First-principles data

monoclinic CuNb2O6 (001) (P21/c), terminated by O over 2 O by DFT (r2SCAN) → atom-projected moment m of the Cu atoms closest to the surface 0.65 Bohr magnetons
Ca3Ru2O7 (P2/c), (010) surface, ending in 2 O over O by DFT (r2SCAN) → atom-projected moment m of the Ru atoms closest to the surface 1.09 Bohr magnetons
FeB2O4 (001) (P-1), terminated by O over B by r2SCAN+U → atom-projected moment m of the Fe atoms closest to the surface 3.39 Bohr magnetons
Ru2O5 (C2/c), (001) surface, ending in O over O and Ru by DFT (r2SCAN) → atom-projected moment m of the Ru atoms closest to the surface 0.30 Bohr magnetons